| formula | space group | case | functional | remark | result |
|---|---|---|---|---|---|
| gas-phase ion-pair formation e⁻ + LaCl2(SMe) → LaCl2⁺ + SMe⁻ + e⁻ | - | - | B2GP-PLYP-D3(BJ)//ωB97X-D3(BJ) | not checked against measurements | thermochemical threshold E_th(0 K) 7.96 eV |
| amorphous Si3N4 with 4.3 NH2 and 4.3 NH per nm² | - | tetrakis(dimethylamido)hafnium adsorbed on a full inhibitor layer of dichlorodimethylsilane (bound by SiMe2Cl2 + H* → SiC2H6Cl* + HCl; 2.6 per nm²), less one molecule per cell,, 1.16 nm² cell, gas at 10 Pa | transition-state theory on HSE06-D3(BJ)//r²SCAN+rVV10 | not checked against measurements; one patch of a glass that a learned potential made; the slab has a lower form; with estimated vibrations | log₁₀ of the equilibrium fractional surface coverage of the undissociated molecule at 250 °C, reactions excluded -6.7 |
| Si₂H₆* → 2 SiH₃* on Si-terminated TaSi₂(101̄2) | - | - | rev-vdW-DF2 | not checked against measurements; an adsorbate has partly split | ΔE_rxn (species adsorbed separately) -0.48 eV |
| amorphous In-Zn oxide (In:Zn = 1:3) | - | O atom (bonded to 1 In and 3 Zn at 1.94 to 2.19 Å), defect-free, quenched sample 3 | LAK on r²SCAN geometries | such values missed their lab check; a learned potential made the glass; the sign means little, as η is near 1 | ¹⁷O NMR quadrupolar coupling parameter C_Q -1.10 MHz |
| diamond cubic Si | Fd-3m | Cl on Si's site, charge +2, spin 1/2, about C2v symmetry, nucleus: Si with 4 Si at 2.35 to 2.37 Å, 3.54 Å from the atom with the most spin, mean of 2 alike | HSE | the isotropic part lacks core polarization | eigenvalue of A(²⁹Si) closest to zero -13.7 MHz; intermediate-magnitude principal value of the ²⁹Si hyperfine tensor -15.0 MHz; ²⁹Si principal hyperfine coupling constant of largest magnitude -17.3 MHz |
| gaseous ZnCl(O2CH) | - | name: chloro(formato)zinc | ωB97M-V//ωB97X-D3(BJ) | - | Cl 3p weight in the hole orbital created by vertical ionization 65 %; O 2p weight in the hole orbital created by vertical ionization 29 %; Zn 3d weight in the hole orbital created by vertical ionization 5 %; root-mean-square (RMS) radius of the orbital from which the electron is removed in vertical ionization 2.1 Å |
| gaseous GeCl4 | - | name: germanium tetrachloride | ωB97M-V without VV10//ωB97X-D3(BJ) | not checked against measurements | isotropic static electronic polarizability 12.5 Å³ |
| Si₂N₂O | Cmc2₁ | C(N)–V(O) center, charge +1, atom: C with 3 Si at 1.67 to 1.77 Å, part of the defect | r²SCAN ΔSCF | such values missed their lab check | C 1s XPS chemical shift vs. C on the N site (q = -1) 2.10 eV; C 1s initial-state CLS vs. C_N (q = -1) 2.25 eV; C 1s XPS shift due to final-state effects (referenced to carbon substituting for nitrogen in the -1 charge state) -0.15 eV |
| isolated slab with 3 metal-atom layers built from bulk non-polar Pbcn ZrO₂ in the (101) orientation | - | bare slab, Miller indices for a 5.0 × 5.6 × 5.2 Å cell | PBEsol on r²SCAN+rVV10 geometries | not checked against measurements | bulk energy of the parent phase with respect to monoclinic P21/c bulk 159.5 meV per cation |
| AlCl* -> Al* + Cl* on Al/Rh-terminated RhAl (110) | - | - | RPBE//rev-vdW-DF2 | this method puts whole depositions too far uphill | ΔE_rxn (species adsorbed separately) 1.17 eV |
| amorphous In-Ga oxide (In:Ga = 1:5) | - | O atom (bonded to 3 Ga; 2.69 Å from the defect) at an O vacancy (charge 0; the missing O was bonded to 3 Ga; nearest metals Ga at 1.5 Å, Ga at 1.8 Å, Ga at 2.1 Å, Ga at 3.2 Å and Ga at 3.5 Å) | r²SCAN | such values missed their lab check; a learned potential made the glass | ¹⁷O NMR quadrupolar coupling parameter C_Q 5.03 MHz; η (EFG) 0.23 |
| an adlayer of OH on Mo(111) | - | 1.2 nm² cell | optB88-vdW//rev-vdW-DF2 | at best metastable in rev-vdW-DF2 | integral formation energy per adsorbate at 13.3 nm⁻², H₂O(g)/H₂(g) references -1.18 eV |
| gas-phase reaction InHEt2 → InHEt + Et | - | - | ωB97M-V//PBE0-D3(BJ) | not checked against measurements | reaction enthalpy for bond cleavage at 298 K 244.9 kJ mol⁻¹; Gibbs energy change on reaction at 298 K and 1 bar 190 kJ mol⁻¹; Gibbs energy change on reaction at 500 K and 1 bar 151 kJ mol⁻¹; Gibbs energy change on reaction at 700 K and 1 bar 112 kJ mol⁻¹ |
| amorphous indium zinc oxide with an atomic In:Zn ratio of 2:1 | - | O atom (bonded to 2 In and 1 Zn; 3.81 Å from the defect) at an O vacancy holding two H (charge 0; as two H on metals; the missing O was bonded to 2 In and 2 Zn; nearest metals In at 2.1 Å, Zn at 2.2 Å, Zn at 2.3 Å, In at 2.3 Å and Zn at 3.3 Å) | r²SCAN | not checked against measurements; a learned potential made the glass; with the core hole its sign may differ | initial-state chemical shift of the O 1s binding energy from its mean in the defect-free film -0.32 eV; ΔE_B(O 1s, initial state) with respect to the same site in the defect-free cell 0.04 eV |
| alpha-Al2O3 | R-3c | interstitial O, charge -2, C2 symmetry, local vibrational mode: the highest of 2 | RPBE at r²SCAN's lattice | its lab check passed, but had no case like this | harmonic frequency calculated in the 80-atom host supercell with one k-point 961 cm⁻¹ |
| amorphous phase of In-Ga-Zn-O with 4:2:3 cation stoichiometry | - | H atom (neighbours Ga at 1.63 Å (which has 3 O), In at 2.00 Å (4 O); nearest O at 2.80 and 2.88 Å) at an O vacancy holding one H (charge +1; as H on metal; the missing O was bonded to 1 In, 1 Ga and 1 Zn; nearest metals Ga at 1.8 Å, In at 2.1 Å, Zn at 2.4 Å, In at 3.2 Å and Zn at 3.3 Å) | LAK on r²SCAN geometries | such values missed their lab check, which had only other elements; a learned potential made the glass | ²H NMR quadrupolar coupling parameter C_Q 0.081 MHz; η (EFG) 0.18 |